rev-vdW-DF2//r2SCAN+rVV10 predicts that the reaction O-H* + NiCp2 → O-Ni(C5H5)* + CpH (first ligand exchange) on alpha-cristobalite SiO2 (101) surface, single silanol coverage 4.9 /nm² (1.63 nm² cell) (remark: r2SCAN+rVV10 missed its lab check on barriers; its electronic state is in doubt) has an activation barrier from the adsorbed state of 1.03 eV, a transition-state energy relative to the separated reactants of 0.46 eV and a reverse reaction barrier relative to the adsorbed product state of 0.58 eV.

r2SCAN+rVV10 predicts that the etch step *NbBr + *Br → NbBr2(g) (the Nb is an adatom, and takes Br from the terrace) on Nb(110) bearing 0.8 terrace Br per nm² (1.23 nm² cell) (remark: not checked against measurements) has an energy barrier of 0.41 eV and an activation energy of the reverse reaction, measured from the adsorbed products of 0.37 eV.

ωB97M-V//r2SCAN+rVV10 gives the reaction Si-H* + BCl3 → Si-Cl* + BHCl2 on (110) face of silicon in which every outermost atom carries one hydrogen atom (1.25 nm² cell) (remark: r2SCAN+rVV10 missed its lab check on barriers) an E_a from the adsorbed state of 1.09 eV and a transition-state energy relative to the separated reactants of 0.75 eV.

ωB97M-V//r2SCAN+rVV10 predicts that the ligand transfer F* + AlCl3 → Cl* + AlFCl2, which hands Cl to a top Al atom (originally bonded to 3 O and 3 F) on F-terminated α-Al2O3(0001) (15.3 F/nm²) (1.37 nm² cell) (remark: r2SCAN+rVV10 missed its lab check on barriers; a surface atom is also pulled from its site) has an intrinsic activation energy (relative to the adsorbed reactant) of 1.51 eV, a transition-state energy relative to the separated reactants of 1.07 eV and an activation energy of the reverse reaction, measured from the adsorbed products of 0.29 eV.

r2SCAN+rVV10 gives the reaction C6H6N* + H* → aniline at a full inhibitor layer of aniline (bound by aniline + OH* → C6H6N* + H2O; 4.2 per nm²) on a-HfO2 with a surface OH coverage of 6.7 per nm² (1.19 nm² cell) (remark: this method missed its lab check on layers' densities and losses; a higher saddle may lie on the way; an unconfirmed saddle; one patch of a glass that a learned potential made) a reaction barrier of 0.67 eV.

HSE06-D3(BJ)//r2SCAN+rVV10 with a ωB97M-V cluster correction gives the etch step (*N)ZrF3 + H2O(g) → *NH + ZrF3(OH)(g) (H2O breaking the last Zr-N back bond; once the site has reacted with 2 HF; Zr in place of the reacting Si atom; the site also has a dative bond to *NH2) on (0001)-oriented β-Si3N4 covered by NH2 and NH species at respective areal densities of 6.0 and 6.0 per nm² (1.50 nm² cell) (remark: r2SCAN+rVV10 missed its lab check on barriers) an energy barrier from the adsorbed reactants to the transition state of 0.73 eV, a transition-state energy relative to the separated reactants of 0.22 eV, an activation energy of the reverse reaction starting from the adsorbed products of 1.11 eV and an overall reaction barrier, taken as the greatest climb from any state to a later one on the energy profile including desorption of 1.90 eV.

RPBE//r2SCAN+rVV10 gives the reaction C2H4(g) → C2H4* (addition to dangling bonds; one C atom bonds to each site) at the two atoms of one dimer (bare Ge and bare Ge) on otherwise H-covered Ge(001)-2×1 (2.56 nm² cell) (remark: r2SCAN+rVV10 missed its lab check on barriers) an activation barrier from the adsorbed state of 0.24 eV, a transition-state energy relative to the separated reactants of 0.17 eV and an E_a,rev of 0.88 eV.

RPBE//r2SCAN+rVV10 gives the reaction H2(g) + Cl* → H* + HCl(g) (exchange with a surface group; the two bonds swap partners) at a surface C atom on otherwise H-covered (000-1) surface of 4H-SiC (a neighbouring C bears H, 0.98 nm² cell) (remark: not checked against measurements) an activation barrier from the adsorbed state of 2.56 eV, a transition-state energy relative to the separated reactants of 2.57 eV and a reverse reaction barrier relative to the adsorbed product state of 3.46 eV.

ωB97M-V//r2SCAN+rVV10 predicts that the reaction N-H* + MoO2Cl2 → N-MoO2Cl* + HCl on AlN(0001) with θ(NH2) = 0.75 and θ(NH3) = 0.25 per top-layer Al atom (1.00 nm² cell) (remark: r2SCAN+rVV10 missed its lab check on barriers; a higher saddle may lie on the way; a lower path may exist; includes a surface proton's move; other bonds change too; the polar slab has an unscreened field; the saddle may be that of another motion) has an E_a from the adsorbed state of 0.63 eV.

rev-vdW-DF2//r2SCAN+rVV10 predicts that the reaction Ge2H6(g) → GeH3* + GeH3* (dissociative adsorption) at the two atoms of one dimer (bare Ge and bare Ge) on (001)-(2×1) surface of Si0.5Ge0.5 strained to silicon (−2.0%), hydrogen-terminated away from the reaction site (2.36 nm² cell) (remark: r2SCAN+rVV10 missed its lab check on barriers; one random arrangement of the alloy) has an activation barrier from the adsorbed state of 0.96 eV, a transition-state energy relative to the separated reactants of 0.51 eV and an energetic span of the reaction path (largest rise from any state to a later one) of 0.96 eV.

r2SCAN+rVV10 gives the reaction Bi (adatom) + Ge (top layer) → Bi (top layer) + Ge (adatom) (an adatom's exchange into the top layer) on clean Ge-terminated Si(001)-(2×1) (2.36 nm² cell) (remark: not checked against measurements) an activation energy E_a of 0.95 eV and an E_a,rev of 1.20 eV.